| crystal | system | theory | remark | result |
|---|---|---|---|---|
| lanthanum-doped wurtzite GaN (4.17% of cation sites) | 0 GPa, Ga46La2N48 quasirandom supercell, single configuration | HSE06 | not checked against measurements | electromechanical coupling kt² 1.9 % |
| gas-phase dissociative ionization e⁻ + Se(tBu)Cl → SeCl⁺ + tBu + 2 e⁻ | - | B2GP-PLYP-D3(BJ)//ωB97X-D3(BJ) | not checked against measurements | thermochemical threshold energy at 0 K 11.80 eV |